First-principles data

Hf₄PdAl in I422; rVV10; mean atomic volume: 20.3 Å^3/atom